Computed values

SnNi2P (space group Pnma, No. 62) / DFT (r2SCAN) / formation energy: -0.4 eV/atom